compound  space group  case  functional  remark  γ_surf [J m-2]
strontium zirconate (SrZrO3)  Pnma  (010) surface plane  r2SCAN meta-GGA  -  1.2
SnHg2Sc  I4/mmm  (001) surface plane  r2SCAN+rVV10  -  0.8
Mn2VC  Pnma  (201) surface plane  r2SCAN meta-GGA  -  2.8
La2Li2Ge3  Cmcm  (010) surface plane  r2SCAN meta-GGA  -  1.0
zinc titanium nitride (ZnTiN2)  P3m1  (11-20) surface plane  r2SCAN meta-GGA  -  1.5
Os2MgO6  R3  (0001) surface plane  r2SCAN meta-GGA  may be polar  1.4
GaFe2Ti2C3  P63/mmc  (10-12) surface plane, ISPIN = 1  DFT (PBEsol)  -  2.3
Pt3SrSe4  Pm-3n  (210) surface plane  r2SCAN+rVV10  -  0.9
V3Ga2S6  P-3m1  (0001) surface plane  r2SCAN meta-GGA  -  0.0
Pt3PdMn4  I4/mmm  (112) surface plane  r2SCAN meta-GGA  -  2.0
Fe3Mn2Ge  P63/mmc  (11-21) surface plane  r2SCAN meta-GGA  -  1.8
Ni13Ca7  P-6m2  (0001) surface plane  r2SCAN meta-GGA  -  1.0
KTlBiF6  P31c  (11-20) surface  r2SCAN meta-GGA  -  0.3
GaMn2ThSi  I4mm  (110) surface plane  r2SCAN meta-GGA  -  1.7
HfW4C5  P63/mmc  (10-12) surface  r2SCAN meta-GGA  -  3.2
Cr4InAgSe8  F-43m  (311) surface plane  r2SCAN meta-GGA  -  0.6
TiSe2S  P21/m  (101) surface  r2SCAN+rVV10  -  0.3
Al2Be6O9  P-31m  (11-20) surface plane  r2SCAN meta-GGA  -  1.5
palladium metaarsenate (PdAs2O6)  P-31m  (10-12) surface plane  r2SCAN meta-GGA  -  1.0
ReYN3  Pnma  (100) surface plane  r2SCAN meta-GGA  -  1.3
Na8TiO6  I-4  (112) surface  r2SCAN meta-GGA  -  0.4
MoNbO4  Pca21  (011) surface plane  r2SCAN+U  perhaps lowered by a distortion  1.4
HfSe2S  P21/m  (101) surface plane  r2SCAN+rVV10  -  0.4
Th5NiN4  Cmcm  (111) surface plane, ISPIN = 1  r2SCAN meta-GGA  -  1.2